Computed values

Sr7Al6HfO18 [R-3] by r2SCAN → heat of formation -3.27 eV/atom
Ba3Ru2O10 [P3] by HSE06 → calculated E_gap 2.23 eV
CsInSb4 [Fdd2] by r2SCAN → net magnetic moment μ 0.00 μ_B/atom
Ni3Sn-type ZrNi3, (20-21)-oriented surface, ISPIN = 1 by r2SCAN → surface energy per unit area 2.38 J/m²
Ni2SiO4 olivine by r2SCAN+U → shear modulus μ 81 GPa, Young's modulus of elasticity 208 GPa; vs experiment: shear modulus 80.7 GPa (olivine, single crystal, 298 K, Hill average of single-crystal constants, Brillouin scattering)
MgIn3SnP5 [P21] by HSE06 → calculated E_gap 1.76 eV
Mg3Al8Si3P14 [Pm] by PBEsol → shear modulus μ 39 GPa, Young's modulus of elasticity 101 GPa
Li3MgHf12N16 [Amm2] by r2SCAN → smallest principal value of ħω_p 1.66 eV, ratio of the second-largest to the largest principal plasma energy 1, solar absorptance αs (flat surface) 45 %, daylight transmittance at a film thickness of 10 nm 79 %, localized surface plasmon resonance quality factor −ε1/ε2 at 633 nm 1.01, optical reflectivity at a wavelength of 633 nm 62 %
KNa2AgAu2Se3 [C2/m] by r2SCANh → heat of formation -0.76 eV/atom
HfTi2TaN4 [P-6m2] by r2SCAN with the coupling to phonons → electronic heat capacity coefficient γel (r2SCAN functional) 9.36 mJ/(mol K²)
BaYAlTiO6 [Pc] by r2SCAN → cell volume per atom 11.5 Å³/atom
LiAsSe2 [R-3m], (10-11)-oriented surface by r2SCAN+rVV10 → surface energy per unit area 0.35 J/m²
IrVO4 [I41md] by r2SCAN+U → largest local moment 0.99 Bohr magnetons, μ_0M_s 0.35 T, abs((N_↑ − N_↓)/(N_↑ + N_↓)) at EF 40 %, energy of the lowest non-ferromagnetic order relative to the ferromagnetic state 17 meV per magnetic atom
AgHgCdInS4 [Pc] by r2SCAN+rVV10 → heat of formation -0.52 eV/atom
Ag4Al [I4/m] by r2SCAN → density ρ 9.08 g/cm^3, energy above the convex hull of competing phases 36 meV/atom, cohesive energy Ec 3.04 eV/atom, DOS at EF 0.27 per eV per atom
Li2Pd2H5 [P4/mmm], spin-orbit: if heavy by anisotropic Eliashberg theory in r2SCAN → Tc (anisotropic Eliashberg, r2SCAN, any SOC correction included) 4.8 K